DFT results

AM05 predicts that Ca6SiGeO2 (No. 123) (periodic 1/1 multilayer) has a V/N of 20.5 Å³ per atom.
LAK gives B2 MgLi (No. 221) an average DOS within approximately ±0.4 eV of the Fermi level of 0.378 states/eV per atom.
hybrid DFT (HSE06) gives Ag4SiGeS2Te4 (No. 8) (periodic 2/2 multilayer) a calculated bandgap of 0.90 eV.
rSCAN predicts that MoAl5 (No. 182) has a formation energy of -0.27 eV atom⁻¹.